Computed values

Q: What does r2SCAN-D4/SMD//B3LYP-D4 with no outer waters give for the reaction [ScF2(H2O)4]⁺ + F⁻ ⇌ [ScF3(H2O)3] + H2O in aqueous solution (remark: the same calculation in ωB97M-V/SMD missed its lab check; the method's mean absolute error on like measurements is 8.8 log units)?
A: The binding constant expressed as log10 K at 25 °C is 20.3.